LAK on r2SCAN geometries predicts that an O atom (bonded to 3 In; 3.32 Å from the defect) at an O vacancy (charge 0; the missing O was bonded to 1 In and 2 Zn; nearest metals Zn at 1.6 Å, In at 1.8 Å, Zn at 2.1 Å, Zn at 3.8 Å and In at 4.0 Å) in InGaZnO4 in a low-density amorphous state at 5.24 g/cm³ (remark: such values missed their lab check; a learned potential made the glass) has a ¹⁷O C_Q of 3.82 MHz.

r2SCAN on HSE06 geometries gives Cu on Ga's site in β-Ga2O3 in C2/m (charge -1, spin 1/2, on the Ga site with 6 O at a mean 2.00 Å, about C1 symmetry, nucleus: O with 3 Ga at 1.84 to 2.02 Å and 1 Cu at 2.21 Å, 2.21 Å from the atom with the most spin) (remark: the sign means little, as η is near 1) a ¹⁷O nuclear quadrupole coupling e²Qq/h of 3.17 MHz.

PBEsol predicts that Y-doped wurtzite Al0.75Sc0.25N with Y on 8.33% of cation sites ((0001) film, εxx = εyy = +2%, single SQS cell (Al32Sc12Y4N48)) (remark: not checked against measurements) has an a-axis lattice constant of 3.356 Å and a lattice parameter c of 4.878 Å.

r2SCAN predicts that interstitial O in amorphous In-Zn oxide (In:Zn = 1:1) (at a site where it rests at charge 0 as a peroxide ion, with O bonded to Zn at 1.98 Å, Zn at 2.10 Å, In at 2.62 Å, and O bonded to Zn at 2.03 Å, In at 2.11 Å, Fermi level at the conduction band minimum, against ½O2) (remark: a learned potential made the glass; not checked against measurements, and a related check on crystals missed; one site in one model) has a defect formation energy, q = 0 of 0.81 eV and a defect formation energy, q = -2 of 0.10 eV.

r2SCAN+rVV10 gives the reaction O-H* + SiH3Cl → O-SiH2Cl* + H2 on methyl-terminated amorphous SiO2 with residual OH (2.8 Si-CH3 and 1.4 OH per nm²), a model of SiOCH (1.45 nm² surface unit cell) (remark: one patch of a glass that a learned potential made; the slab may have a lower form) an interatomic distance across the newly formed Si–O bond in the relaxed product of 1.63 Å.

r2SCAN+rVV10 predicts that TiO2:Ge (rutile, 1 Ge_Ti in 8 f.u.) (coherently strained (001) film, biaxial ε∥ = 0%, C2/m symmetry) (remark: not checked against measurements) has a VBM O fraction of 0.98, a titanium character of the conduction-band-edge states of 0.91 and an oxygen character of the conduction-band-edge states of 0.06.

PBEsol predicts that Ge:Hf0.5Zr0.5O2 in the antipolar Pbca phase, 25 cation% Ge (relaxed lattice parameters and positions (zero stress), one Hf12Zr12Ge8O64 SQS, no configurational averaging) (remark: not checked against measurements) has a smallest of the three pseudocubic lattice parameters of 4.974 Å, an intermediate-length cell edge in the pseudocubic setting of 5.049 Å and a long-axis lattice parameter of the pseudocubic cell of 5.176 Å.

transition-state theory on optB88-vdW//r2SCAN+rVV10 predicts that the reaction [C7H5O2]* + MoCl5 → Cl* + [C7H5O2]MoCl4 at a full inhibitor layer of benzoic acid (bound by PhCOOH + NH2* → C7H5O2* + NH3; 4.3 per nm²), less one molecule per cell, on amorphous Si3N4, surface groups: 4.3 NH2/nm² + 4.3 NH/nm² (surface cell area 1.16 nm², p = 10 Pa) (remark: not checked against measurements; its edge-sharing tetrahedra may be unusually reactive; one patch of a glass that a learned potential made; the slab has a lower form; with estimated vibrations) has a lg(k/s⁻¹) for the reaction starting from the adsorbed state, 400 °C of -4.9.

PBEsol + defect scattering theory predicts that Al-site Ni in IrAl in Pm-3m, no. 221 (remark: not checked against measurements; may not be converged with the cell's size; spin-orbit coupling would change it; it's magnetic in only some functionals) has a residual resistivity increase per at.% of defects, dilute limit of 24.9 μΩ cm per at.%.

harmonic transition-state theory on RPBE//rev-vdW-DF2 gives the reaction CH3CH2OH* + F* → CH3CH2O* + HF* on Mo(110) a common logarithm of the rate constant of the back reaction in s⁻¹ per site, at 300 °C and unit coverages of 8.8.

detailed balance with unit sticking on RPBE//rev-vdW-DF2 gives AlCl3 adsorbed on Ru(0001) (remark: the same calculation in rev-vdW-DF2 missed its lab check on binding energies; some starts fell apart, so it may be short-lived) a log10 of the thermal desorption rate constant k_des in s⁻¹ at 200 °C of 4.7, a log10 of the thermal desorption rate constant k_des in s⁻¹ at 300 °C of 6.6 and a log10 of the thermal desorption rate constant k_des in s⁻¹ at 400 °C of 8.0.

scalar-relativistic Hartree-Fock gives an isolated neutral Li–Ca atom pair (lowest unrestricted SCF solution located) (remark: unlike r2SCAN's) a number of excess majority-spin electrons at a distance of 0.7 Å of 1, a number of excess majority-spin electrons at a distance of 1.1 Å of 1, a number of excess majority-spin electrons at a distance of 1.2 Å of 1, a number of excess majority-spin electrons at a distance of 1.3 Å of 1, a number of excess majority-spin electrons at a distance of 1.4 Å of 1 and a number of excess majority-spin electrons at a distance of 1.5 Å of 1.